Calculated properties

Task: estimate the PBEsol result for W2Ti2C3 [Imm2].
Answer: V/N 11.1 A^3/atom

Q: What does r2SCAN give for PtCuMnSc [F-43m]?
A: The V/N is 15.8 A^3/atom.